DFT results

Q: What does r2SCAN meta-GGA give for InGa2AlO6 (R-3)?
A: The static permittivity is 13.1.

Q: What does GGA-PBEsol give for β-yttrium pyrosilicate (+1% isotropic strain within the (001) plane)?
A: The static permittivity is 9.3.

Task: estimate the GGA-PBEsol result for Ba4SrTe5 (I4/mmm).
Answer: static permittivity 12.9

Task: estimate the GGA-PBEsol result for BaSr3Mg2Sb4 (Cm) (remark: doubtful).
Answer: static permittivity 16.3